{"formula": "Al2GeSiO7", "sg": "Cm", "xc": "r2SCAN meta-GGA", "calculated E_g^dir [eV]": 4.135}
{"formula": "Na2H2OSe", "sg": "Pm", "case": "under 8 GPa", "xc": "HSEsol", "calculated E_g^dir [eV]": 3.780}